DFT results

According to PBEsol, CdPt2Sc [P4/mmm, no. 123] has a crystal density of 13.39 g cm⁻³, an avg. NN distance rNN of 2.811 angstrom, a unit cell dimension a of 3.402 angstrom, a lattice parameter c of 5.864 angstrom and a mean bond length between the Cd site and its 10 nearest neighbours of 2.850 angstrom.
According to r²SCAN, HgLi3Ir8Ge4 [I4/mmm, no. 139] has a crystal density of 15.29 g cm⁻³, an avg. NN distance rNN of 2.564 angstrom, a unit cell dimension a of 6.036 angstrom, a lattice parameter c of 12.22 angstrom and a mean bond length between the Hg site and its 8 nearest neighbours of 2.709 angstrom.
According to r²SCAN, Al3Ga4N3Sb4 [R3m, no. 160] has a crystal density of 5.131 g cm⁻³, an avg. NN distance rNN of 2.201 angstrom, a unit cell dimension a of 3.817 angstrom, a lattice parameter c of 68.41 angstrom and a mean bond length between the N site and its 4 nearest neighbours of 2.157 angstrom.
According to HSE06, CdNa2SiSeS3 [Cmm2, no. 35] has a crystal density of 3.432 g cm⁻³, an avg. NN distance rNN of 2.421 angstrom, a unit cell dimension a of 10.23 angstrom, a lattice parameter b of 10.49 angstrom and a lattice parameter c of 6.525 angstrom.
According to r²SCAN, Hg5Zn3Se4Te4 [Cm, no. 8] (P1 order with 50% unlike pairs) has a crystal density of 7.054 g cm⁻³, an avg. NN distance rNN of 2.594 angstrom, a unit cell dimension a of 15.29 angstrom, a lattice parameter b of 8.686 angstrom, a lattice parameter c of 7.181 angstrom and a β angle of the conventional unit cell of 90.20 °.
According to r²SCAN, Cu5Pt3 [Cmmm, no. 65] has a crystal density of 14.35 g cm⁻³, an avg. NN distance rNN of 2.599 angstrom, a unit cell dimension a of 7.252 angstrom, a lattice parameter b of 7.603 angstrom, a lattice parameter c of 3.791 angstrom and a mean bond length between the Cu site and its 12 nearest neighbours of 2.642 angstrom.
At the r²SCAN level, MoWNb [P3m1, no. 156] (at 16 GPa) shows a crystal density of 13.29 g cm⁻³, an avg. NN distance rNN of 2.714 angstrom and a minimum pair distance r_min around W sites of 2.714 angstrom.
At the r²SCAN level, KTi2NbO6 [C2/m] shows a crystal density of 4.162 g cm⁻³, an avg. NN distance rNN of 1.969 angstrom, a unit cell dimension a of 14.59 angstrom, a lattice parameter b of 5.438 angstrom, a lattice parameter c of 7.578 angstrom and a β angle of the conventional unit cell of 120.8 °.
At the r²SCAN level, FeNb4Zr2As2 [Amm2, no. 38] shows a crystal density of 8.051 g cm⁻³, an avg. NN distance rNN of 2.632 angstrom, a unit cell dimension a of 3.467 angstrom, a lattice parameter b of 12.54 angstrom, a lattice parameter c of 7.210 angstrom and a Nb-site bond distance averaged over the first neighbor shell of 3.016 angstrom.
At the r²SCAN level, Ga3InN3Sb [Cm, no. 8] shows a crystal density of 6.336 g cm⁻³, an avg. NN distance rNN of 2.066 angstrom, a unit cell dimension a of 12.39 angstrom, a lattice parameter b of 3.156 angstrom, a lattice parameter c of 8.861 angstrom and a β angle of the conventional unit cell of 132.5 °.
At the r²SCAN level, TiNb2Pb3O9 [P-3m1, no. 164] shows a crystal density of 8.516 g cm⁻³, an avg. NN distance rNN of 2.157 angstrom, a unit cell dimension a of 5.677 angstrom, a lattice parameter c of 6.981 angstrom and a mean bond length between the Pb site and its 12 nearest neighbours of 2.843 angstrom.
According to r²SCAN, La2SiO2 [I4/mmm] has a crystal density of 5.043 g cm⁻³, an avg. NN distance rNN of 2.603 angstrom, a unit cell dimension a of 3.970 angstrom, a lattice parameter c of 14.12 angstrom and a mean bond length between the Si site and its 20 nearest neighbours of 3.857 angstrom.